Q: What does r2SCAN+rVV10 give for a sheet of AsP3 in Cm (4 layers) (remark: doubtful)?
A: The ionization potential is 5.59 eV.

Q: What does PET-MAD-S 1.6 (machine-learned potential) give for Nb2MoSi2 in P4/mbm?
A: The formation energy is -0.61 eV per atom.

Q: What does GGA-PBEsol give for a neutral Cu vacancy in Pt5Cu in P4/mmm (24-atom cell)?
A: The density of states within about 0.4 eV of the Fermi level is 1.400 states/eV per atom.

Task: estimate the r²SCAN result for neutral antisite phosphorus on the nitrogen sublattice (site 1 of 2) in tetragonal Al₅N₄P in I-4m2 (supercell size: 50 atoms).
Answer: density of states within about 0.4 eV of the Fermi level 0.035 states/eV per atom